Calculated properties

Formula & Space group & Functional & Result \\
\hline
barium chromium uranium oxide (Ba3CrU2O9) & Cm & r2SCAN+U & energy above the hull (EAH) 28 meV per atom; crystallographic density Dx 7.75 g/cc \\
rruffite (Ca2Cu(AsO4)2·2H2O) & - & DFT-r2SCAN & energy above the hull (EAH) 0.0 meV per atom; atomization energy per atom 4.46 eV per atom; crystallographic density Dx 3.74 g/cc \\
lithium iron chloride (Li2Fe2Cl7) & C2/m & r2SCAN+U+rVV10 & largest on-site spin moment (sphere-integrated) 3.71 μB \\
intermetallic Hf2Zn3Al & Fmmm & DFT-r2SCAN & Hf 5d orbital occupancy per atom 3.6; centroid of the occupied Hf 5d PDOS (EF = 0) -2.04 eV; Zn 3d orbital occupancy per atom 9.9; centroid of the occupied Zn 3d PDOS (EF = 0) -7.41 eV; Al 3p orbital occupancy per atom 3.0; centroid of the occupied Al 3p PDOS (EF = 0) -2.98 eV \\